First-principles data

According to rVV10, HfFe₄Ni (F4̄3m) (remark: doubtful: it includes the strain energy of another functional's geometry) has an energy of mixing from HfFe5 and HfNi5 in the F-43m structure of 53.27 meV/atom.